DFT results

LiSrAs (P4/nmm) | GGA-PBEsol (remark: without LO-TO splitting) | highest zone-center phonon 394 cm-1
Ba-Au-Ga compound Ba₂Au₃Ga (Pmm2, #25) | DFT-LDA | formation energy -0.68 eV/atom
yttrium silver oxide Y₃AgO₆ (P2/m, #10) | GGA-PBEsol | lowest optical phonon at the zone centre (negative if imaginary) -143.6 cm⁻¹
scandium copper nickel boride ScCu₂NiB (P4/mmm, #123) | DFT-LDA | density of states within about 0.2 eV of the Fermi level 0.511 states/eV per atom
Ag₂O₃ (silver sesquioxide) (Fdd2, #43), (100) plane strained biaxially by -2% | HSE | longest distance from Ag to its first shell of neighbours 2.040 Å | strain normal to the (100) plane 1.266 %
Sc-La-Y compound ScLa₂Y (I4̄m2, #119) | HISS (remark: without LO-TO splitting) | highest zone-center phonon 148 cm-1
titanium rhodium nickel boride TiRh₂NiB (P4/mmm, #123) | GGA-PBEsol | magnetic moment 0.12 μB/atom
strontium calcium silver arsenide SrCaAgAs (F4̄3m, #216) | PET-OMAD-S (machine-learned potential) | longitudinal speed of sound in a polycrystal 3.863 km/s | transverse speed of sound in a polycrystal 2.234 km/s | elastic Debye temperature 252.4 K